Computed values

| formula | space group | theory | volume [Å³ per atom] |
|---|---|---|---|
| Sc<sub>3</sub>Mg<sub>2</sub>Pd<sub>3</sub> | Immm | r²SCAN | 18.9 |